Q: What does SCAN give for AuIn2Zr in P4/mmm, No. 123?
A: The density of states within about 0.2 eV of the Fermi level is 0.390 states/eV per atom and the mean Fermi velocity is 6.324 10⁵ m/s.

Q: What does DFT (r2SCAN) give for Al4CoRu2 in R-3m, No. 166 (+1% axial strain in the [11-20] direction)?
A: The density of states within about 0.2 eV of the Fermi level is 0.492 states/eV per atom, the energy relative to the unstrained cell is 0.926 meV/atom and the uniaxial stress, positive in tension is 2.116 GPa.